Simulation summary

| Formula | Space group | Case | Functional | Remark | Result |
|---|---|---|---|---|---|
| splitting of Si(OH)3-Si(SiH3)(GeH3)2 (a cluster standing in for SiGe) at its Si-Si bond by HF in water | - | 3 further explicit waters, etchant at 1 mol/L, associative path | LC-ωPBE-D3(BJ)/SMD//B3LYP-D4 | this method missed its lab check; in ωB97M-V/SMD it lies below a neighboring minimum, so is no barrier from that side | relative Gibbs energy of the third transition state (hydrogen transfer, 25 °C, separated reactants = 0) 50.8 kJ mol⁻¹ |
| reaction Al(CH3CH(CH2)CH3)3Cl* + Ni(tmeda)Cl* → Ni(CH3CH(CH2)CH3)(tmeda)Cl* + Al(CH3CH(CH2)CH3)2Cl* on Al-terminated NiAl(100) | - | tmeda: tetramethylethylenediamine | harmonic transition-state theory on r2SCAN+rVV10//rev-vdW-DF2 | the same calculation in rev-vdW-DF2 missed its lab check on barriers; close to its periodic image, so may depend on the cell's size; only an estimate, as no saddle converged | log10 of the site-normalized forward rate constant in s⁻¹ at unit coverages, 200 °C -19.9; log10 of the site-normalized forward rate constant in s⁻¹ at unit coverages, 300 °C -14.2; log10 of the site-normalized forward rate constant in s⁻¹ at unit coverages, 400 °C -10.2; lg(k_rev/s⁻¹) at 300 °C, site-normalised, unit coverages 4.8 |
| chlorinated rutile TiO2(110), with 2.6 terminal Cl and 2.6 bridging Cl per nm² | - | surface Ti atom (bonded to 5 O, and to Br of the adsorbate; 2.4 Å below the adsorbate-free surface's top heavy atom) beside reacted HBr (split into Br (on Ti) and H (on O)), coverage 0.87 per nm² | HSE06 ΔSCF on r2SCAN+rVV10 geometries | its lab check passed, but had no case like this; the substrate's Ti line converged slowly; other products may be lower; less sure, as electrons probably drifted into a level that the hole pulls down; less sure for a transition metal in a compound | ΔE_B(Ti 2p3/2) relative to the substrate line -0.25 eV |
| (OH + H)/Si0.5Ge0.5(100) (Si–OH and Ge–H on each dimer, alternate sides of the row) | - | C atom (in C8H25HfN4; bonded to 3 H and N; C-N 1.46 Å; one of 2 alike) of reacted Hf(NMe2)4 (turned into C8H25HfN4 (with H from the slab, on O)), coverage 0.82 per nm² | r2SCAN ΔSCF on r2SCAN+rVV10 geometries | not checked against measurements; one random arrangement of the alloy; other products may be lower | core-level C 1s binding-energy shift relative to C bonded to 3 H and N in gaseous Hf(NMe2)4, a mean over 8 such atoms -1.33 eV; ΔBE_initial(C 1s) vs. C bonded to 3 H and N in gas-phase Hf(NMe2)4, 8-atom mean -0.19 eV; ΔBE_final(C 1s) vs. gas-phase TDMAHf, C with 3 H and N neighbours, mean over 8 such atoms -1.14 eV |
| wurtzite AlN | - | Ga substitutional on Al complexed with a N self-interstitial (Ga_Al–N_i), charge +1, Cs symmetry | PBEsol at r2SCAN's lattice | - | d(N–N) at the defect 1.273 angstrom |
| bixbyite In2O3 | Ia-3 | C on O's site, charge +3, spin 1/2, about C1 symmetry, nucleus: In with 5 O at 2.04 to 2.33 Å, 3.8 Å from the atom with the most spin | hybrid DFT (HSE06) | this charge is never the stable one; the isotropic part lacks core polarization | isotropic hyperfine coupling constant a_iso for ¹¹⁵In 184 MHz; axial component of the ¹¹⁵In hyperfine tensor, (A∥ − a_iso)/2 5.35 MHz |
| amorphous In-Ga-O with In:Ga = 1:2 | - | O atom (bonded to 1 In and 2 Ga; 1.99 Å from the defect) at interstitial H (charge -1; as a hydroxyl; nearest metals Ga at 2.5 Å, Ga at 2.6 Å, In at 2.7 Å, In at 3.2 Å and Ga at 3.2 Å) | DFT (r2SCAN) | not checked against measurements; a learned potential made the glass; metals trap two of the electrons, and in HSE06 such forms are almost never as stable as charge +1; without the cell's charged background, about 0.2 eV higher per unit of positive charge; with the core hole its sign may differ | initial-state O 1s core-level binding energy shift relative to the O average in the defect-free film -0.45 eV; change in the atom's initial-state O 1s binding energy on introducing the defect 0.13 eV |
| thermal ALD of TiAl on Al-terminated γ-TiAl(110) from Ti(CH3CH(CH3)O)4, then Al(N(CH3)2)3, then H2 | - | doses: 10 Pa for 2 s then 100 Pa for 10 s then 100 Pa for 10 s, with 5 s purges | a mean-field microkinetic model on rev-vdW-DF2 (worse than guessing on published processes) | this model missed its lab check; the model has no sink for the precursor's carbon, so any that stays limits growth; saturation is unsure, as dense layers rebuild the surface; no growth of TiAl, with solid TiC favoured; that may be false, as this functional puts deposition too far uphill | net Al atom uptake per ALD cycle at 200 °C -0.0076 atoms/nm²; net Ti atom uptake per ALD cycle at 200 °C 0.00 atoms/nm²; net Al atom uptake per ALD cycle at 400 °C -0.018 atoms/nm²; net Ti atom uptake per ALD cycle at 400 °C -0.0058 atoms/nm² |
| aqueous-phase rupture of the Si–O linkage in Si(OSiH3)(OH)F-OSiH3, a cluster mimicking SiO2, by a pair of HF molecules | - | 3 further explicit waters, etchant at 1 mol/L, its parts already together, associative path | ωB97M-V/SMD//B3LYP-D4 | this method missed its lab check; the change with temperature is unreliable | ΔG‡ at 80 °C (maximum rise in G from the reactants or any prior minimum) 59.2 kJ mol⁻¹; log10(k_Eyring/s⁻¹) per bond at 80 °C with 1 mol/L pre-associated etchant 4.1 |
| monoclinic (P21/c) HfO2 with Al on 6.25% of the cation sites and H on 3.12% of the anion sites | - | stress-free, one quasi-random Hf30Al2O62H2 cell | r2SCAN+rVV10 | - | mean strain-clamped static permittivity, electronic plus ionic 16.9; smallest principal component of the clamped static dielectric tensor 14.1; intermediate principal static dielectric constant at constant strain 17.4; largest principal static dielectric constant at fixed strain 19.2 |
| NbSi2 | P6222 | H migration by the interstitial mechanism, no tunneling, in the fastest direction, along [001] | RPBE + harmonic transition-state theory on rescaled r2SCAN geometries and vibrations | not checked against measurements | common logarithm of the diffusion constant in m² s⁻¹ at 100 °C -12.3; common logarithm of the diffusion constant in m² s⁻¹ at 400 °C -9.4; common logarithm of the diffusion constant in m² s⁻¹ at 800 °C -7.9; activation energy for diffusion from the Arrhenius slope at 400 °C 0.51 eV; log₁₀[D₀/(m² s⁻¹)] at 400 °C -5.6 |
| gas-phase abstraction Ru(PhEt)(chd) + F → Ru(cyclo[C(CH2CH2)CHCHCHCHCH])(chd) + HF | - | PhEt: ethylbenzene, chd: 1,3-cyclohexadiene | ωB97M-V//ωB97X-D3(BJ) | - | Eckart tunneling correction factor for the highest transition state at 100 °C 1; Eckart tunneling correction factor for the highest transition state at 200 °C 1; Eckart tunneling correction factor for the highest transition state at 300 °C 1; Eckart tunneling correction factor for the highest transition state at 400 °C 1 |
| Si on C's site near the interface of nitrided SiO2 on the polar faces of 4H-SiC | - | 3.1 Å into the 4H-SiC from interface 2, the C face, (000-1), of 4H-SiC against nitrided SiO2, at a site bonded to 4 Si, Fermi level at the VBM of 4H-SiC, against Si and graphite | DFT (r2SCAN) | one site in one model; includes a wider rearrangement of the stack; not converged with the cell's size; not checked against measurements | formation energy (q = +4) 3.40 eV; formation energy (q = +3) 3.35 eV |
| hydroxylated alpha-Al2O3 (0001) carrying 15.3 × 10¹⁴ bridging OH/cm² | - | band of the O-H stretch of weakly hydrogen-bonded OH bonded to two Al (2 modes per cell) at the reacting site before the step O-H* + O-HfCl3* → (O)2HfCl2* + HCl (earlier: HfCl4 binds at O-H and loses Cl as HCl), 1.4 nm² cell | DFT-PBEsol | not checked against measurements; rough, from few k-points | infrared intensity per cell, sum of the two in-plane polarizations 300 km/mol |
| (C_O + H) near the a-SiO2/a-InGaZnO4 interface (model 2) | - | 1.9 Å into the amorphous InGaZnO4 from interface 1 | TASK | one site in one model; a metastable level in HSE06; the glass itself may hold the carrier; its depth differs with its charge; the same calculation in HSE06 missed its lab check | ε(+1/0) − E_VBM, a-InGaZnO4 1.71 eV |
| H/Mo(110) at a coverage of 21.5 atoms/nm² | - | recoil ejection of MoH from the surface, kick along the outward normal to the group MoH as a whole with ligands that it shared with its neighbours, which has 10 Mo-Mo, 3 Mo-H and 1 H-Mo bonds to the surface and whose Mo lies 1.17 Å below the highest atom, 0.84 nm² cell at 0 K, one trajectory after a recoil of 10.29 eV, the departing fragment being the kicked atoms with any ligands that hung on them, less any that have broken away | r2SCAN molecular dynamics | - | maximum restoring force on the departing fragment 3.72 eV/Å; rise of the departing fragment at the maximum attractive force 0.40 angstrom |
| bixbyite-structure Y2O3(111) fluorinated to 3.1 F per nm² | - | reaction Y* + 3 F* + 2 PMe3(g) → Y vacancy + YF3(PMe3)2(g) at a top Y atom (originally bonded to 3 O and 3 F), 1.94 nm² cell | r2SCAN+rVV10 | not checked against measurements | overall reaction energy per atom removed 6.61 eV |
| pristine W(100) | - | one impact of a neutral 25 eV He atom, incident along the normal, on a line that passes 1.18 Å from W at the top and 1.79 Å from W at the top, slab at 0 K, depths below the host's highest atom, negative above it | r2SCAN molecular dynamics | one trajectory, not a mean | depth of the projectile at t = 12.5 fs 0.50 angstrom; depth of the projectile at t = 15.3 fs 0.96 angstrom; depth of the projectile at t = 30.4 fs 2.43 angstrom; depth of the projectile at t = 46.3 fs 1.21 angstrom; depth of the projectile at t = 87.4 fs 2.93 angstrom; depth of the projectile at t = 140.3 fs 3.40 angstrom |
| amorphous Ga-Zn-O with Ga:Zn = 2:1 | - | Ga atom (bonded to 4 O; 2.67 Å from the defect) at an O vacancy (charge +2; the missing O was bonded to 3 Ga; nearest metals Ga at 2.3 Å, Ga at 2.4 Å, Ga at 2.7 Å, Zn at 2.9 Å and Ga at 3.1 Å) | DFT (r2SCAN) | such values missed their lab check; a learned potential made the glass; includes a lasting rearrangement of the glass | ⁷¹Ga QCC (C_Q) -20.6 MHz; asymmetry parameter η of the electric field gradient tensor 0.56 |
| AlCl3(ads) on Ni(111) | - | - | detailed balance with unit sticking on RPBE//rev-vdW-DF2 | the same calculation in rev-vdW-DF2 missed its lab check on binding energies; some starts fell apart, so it may be short-lived | base-10 logarithm of the desorption rate constant in s⁻¹ at 200 °C 9.7; base-10 logarithm of the desorption rate constant in s⁻¹ at 300 °C 10.7; base-10 logarithm of the desorption rate constant in s⁻¹ at 400 °C 11.4 |
| amorphous phase of In-Ga-Zn-O with 1:4:1 cation stoichiometry | - | Ga atom (bonded to 4 O; 3.91 Å from the defect) at an O vacancy (charge 0; the missing O was bonded to 1 In and 2 Ga; nearest metals In at 1.2 Å, Ga at 1.6 Å, Ga at 3.2 Å, Ga at 3.3 Å and Ga at 3.4 Å) | HSE06 on r2SCAN geometries | such values missed their lab check; a learned potential made the glass; includes a lasting rearrangement of the glass | ⁷¹Ga QCC (C_Q) -19.4 MHz |
| O-decorated Σ5 (210)[001] symmetric tilt GB in face-centred cubic Al | - | interstitial, 1.12 solute atoms per nm² | LAK + Landauer transport | the same calculation in r2SCAN missed its lab check on pure metals' clean boundaries; may not be converged | increase in resistance-area product over the clean boundary 0.065 fΩ m²; RA 0.515 fΩ m²; average probability of electron reflection 41.6 %; Landauer conductance per unit cross-sectional area 0.8080 ×10¹⁵ S/m² |
| F/Si(100)-(2×1) (1 ML, one F per dimer atom) | - | N atom (bonded to 2 C and Zr; one of 3 alike) of intact adsorbed Zr(NMe2)4, coverage 0.85 per nm² | PBEsol ΔSCF on r2SCAN+rVV10 geometries | its lab check passed, but had no case like this; at best metastable, as a reacted form is lower | binding energy E_b of the nitrogen 1s level with respect to the vacuum level of the surface without adsorbates (calibrated to one measured line) 403.79 eV |
| the reaction Al(C2H5)* → Al* + C2H5* on Al-terminated Al3Ti(110) precovered with 10.7 C per nm² | - | 1.4 nm² cell | rev-vdW-DF2 | this method missed its lab check on clean surfaces' barriers; the layer has a lower arrangement that the search missed; the surface itself rearranges; may include a further rebuilding of the surface | transition-state destabilization relative to the clean surface, both energies referenced to the gas (positive = less stable) -1.33 eV |
| hexagonal La2O3 | - | Co substitutional on La (CoLa), charge -2, spin 1, about C1 symmetry, nucleus: La with 7 O at 2.36 to 2.80 Å, 4.02 Å from the atom with the most spin, mean of 2 alike | PBEsol on HSE06 geometries | - | spin-up minus spin-down electron count in the atom's Voronoi cell 0.003 electrons |
| the reaction AlH3(N(CH3)3)* → AlH3* + N(CH3)3* on Ru(0001) precovered with 2.5 acac per nm² | - | 1.59 nm² cell, acac: acetylacetonate | harmonic transition-state theory on RPBE//rev-vdW-DF2 | the barrier may be too high, as the path starts above the reactants' lowest state; only an estimate, as no saddle converged; may be too fast, as any rise to the separated fragments isn't counted | log10(k_f/s⁻¹) at 200 °C 2.1; log10(k_f/s⁻¹) at 300 °C 4.2; log10(k_f/s⁻¹) at 400 °C 5.7; log10 of the reactive sticking coefficient at 300 °C, neglecting site blocking by the layer -1.1 |
| HF2⁻-mediated Si–O bond scission in the SiGe model cluster SiH(GeH3)2-OH in water | - | 3 further explicit waters, etchant at 1 mol/L, associative path | PBE0-D3(BJ)/SMD//B3LYP-D4 | this method missed its lab check | ΔG of the reactant complex vs. separated reactants (25 °C) 15.2 kJ mol⁻¹; relative Gibbs energy of TS1 (Si-F formation, 25 °C, separated reactants taken as zero) 58.0 kJ mol⁻¹; G_rel of the intermediate (adduct, 25 °C, separated reactants as reference) 38.6 kJ mol⁻¹; ΔG_TS2 (Si-O breaking + 2 H transfers, T = 25 °C, relative to the free reactants) 47.6 kJ mol⁻¹; Gibbs free energy change from the separated reactants to the product complex at 25 °C 10.7 kJ mol⁻¹ |
| wurtzite GaN | P63mc | Ca on Ga's site next to interstitial Be, charge +1, C1 but nearly Cs symmetry, local vibrational mode: the 3rd highest of 9 found about its light atoms, mostly of atoms other than the defect's Be | DFT (r2SCAN) | further local modes may be missing; may lie within the host's longitudinal optical band | ν_harm 756 cm⁻¹ |
| gas-phase dissociative ionization e⁻ + MgCl(OtBu) → MgCl + OtBu⁺ (rearranged) + 2 e⁻ | - | - | CCSD(T)//ωB97X-D3(BJ) | not checked against measurements | thermochemical reaction threshold ΔE(0 K) 10.22 eV |
| polar orthorhombic (Pca21) HfO2 with Al on 12.5% of the cation sites and compensating vacancies on 3.12% of the O sites | - | (111) film at -2% biaxial strain, one quasi-random Hf28Al4O62 cell, uniform polarization reversal with the polar and spacer layers swapping roles | r2SCAN+rVV10 | a more distorted form of the stress-free polar phase is lower | average anion displacement during polarization switching, measured against the cations 0.403 angstrom; Z* of an anion averaged over its travel -1.95 e |
| Mo-Al compound Mo3Al | Pm-3n, #223 | Na substitutional on Al (NaAl), rich limits set by the pure elements or spontaneous vacancies, ignoring other compounds | optB86b-vdW on r2SCAN geometries | not checked against measurements | solution energy of Na under Mo-rich conditions, relative to bulk Na 3.52 eV; solution energy of Na under Al-rich conditions, relative to bulk Na 4.43 eV |
| bond-breaking step that turns adsorbed SiH2I2 into adsorbed SiH2I plus iodine adatom on Si/Ti-terminated Ti5Si3(0001) | - | - | harmonic transition-state theory on optB88-vdW//rev-vdW-DF2 | the same calculation in rev-vdW-DF2 missed its lab check on barriers; the program warned about an electronic state; it probably has a faster way to split | lg(k_rev/s⁻¹) at 300 °C, site-normalised, unit coverages -4.7; log₁₀ of the surface reaction probability per collision from the gas phase at 300 °C 0.0 |